Simulation summary

Task: estimate the DFT (PBEsol) result for InGaAl2As3Sb (P21) (at 3 GPa).
Answer: lattice constant a 5.806 angstrom, b-axis lattice constant 5.796 angstrom, lattice parameter c 11.60 angstrom, mass per unit volume 4.978 g/cm³, mean nearest-neighbor separation 2.468 angstrom and minimum distance from Al to its nearest neighbors 2.419 angstrom

Q: What does PET-OMAD-S (machine-learned potential) give for Nb1 W1 (I41/amd)?
A: The relative energy E_rel (reference: Cmmm ordering) is 0.141 meV per atom.